First-principles data

- YRh4B in P6/mmm: r2SCAN meta-GGA net moment 0.00 μB/atom
- Y2AsO4(N3) in P-1: r2SCAN+rVV10 net moment 0.00 μB/atom
- Be1 C1 O3 in Cmc21: r2SCAN meta-GGA net moment 0.00 μB/atom
- As2 Li5 Na1 in P4/nmm: r2SCAN meta-GGA net moment 0.00 μB/atom
- Br2 Cl1 O6 Sc1 in C2: r2SCAN meta-GGA net moment 0.00 μB/atom
- Al4 Pd3 Ru1 in Im-3m: r2SCAN meta-GGA net moment 0.00 μB/atom
- Au1 Ni4 Sc1 in F-43m: r2SCAN meta-GGA (remark: the magnetic order is undecided) net moment 0.20 μB/atom
- Mg2HgGa in Fm-3m: DFT (PBEsol) net moment 0.00 μB/atom
- C1 Cu1 N1 Se1 in P63mc: r2SCAN meta-GGA net moment 0.00 μB/atom
- As11 P3 Sr3 in P1: r2SCAN+rVV10 net moment 0.00 μB/atom
- Cl2 N2 Nb1 Ta1 in Pmm2: r2SCAN meta-GGA net moment 0.00 μB/atom
- Cr3 Rb2 Se4 in Cm: r2SCAN+rVV10 (remark: the magnetic order is undecided) net moment 0.00 μB/atom
- Na2Ca2NF3 in R-3m: r2SCAN meta-GGA net moment 0.00 μB/atom
- Bi1 I1 O2 Sr1 in Cmcm: HSE06 hybrid DFT net moment 0.00 μB/atom
- As4 Ba4 Cd1 Hg1 in Cm: r2SCAN meta-GGA net moment 0.00 μB/atom
- Cl2 Na2 O4 in P4/nmm: r2SCAN meta-GGA net moment 0.00 μB/atom
- Au1 Cl4 Tl1 in P4/mcc: r2SCAN+rVV10 net moment 0.00 μB/atom
- rock-salt CsF: r2SCAN+rVV10 net moment 0.00 μB/atom
- Li3In in P4/mmm: r2SCAN meta-GGA net moment 0.05 μB/atom
- GaSeCl in P3m1: r2SCAN meta-GGA net moment 0.00 μB/atom
- Au1 K2 Sb1 in R3m: r2SCAN+rVV10 net moment 0.00 μB/atom
- Au1 Li1 Na1 in Imma: r2SCAN meta-GGA net moment 0.00 μB/atom
- CsAlSi in P63/mmc: r2SCAN+rVV10 net moment 0.00 μB/atom
- Ca1 N2 Ti1 in P4/nmm: r2SCAN+rVV10 net moment 0.00 μB/atom